Task: estimate the GGA-PBEsol result for Co diffusion along the coincidence interface of Cu(001) with TiN(001) (13:9 coincidence cell, rotation angle 33.7°, TiN strained by 1.5% and 1.5%) (remark: the same calculation in r2SCAN missed its lab check; an idealized interface).
Answer: energy of substitutional Co relative to the lowest-energy Co configuration there 0.00 eV and energy of the Co–vacancy pair on the Cu lattice sites above the Co ground-state configuration there 0.31 eV

Task: estimate the RPBE result for Co diffusion along the Σ5 (210)[001] symmetric tilt grain boundary in fcc Rh (remark: the same calculation in r2SCAN missed its lab check).
Answer: energy of substitutional Co relative to the lowest-energy Co configuration there 0.00 eV, energy of the Co–vacancy pair on the Rh lattice sites above the Co ground-state configuration there 1.04 eV and relative energy of the Co interstitial or interstitialcy, referenced to the most stable Co state there 0.32 eV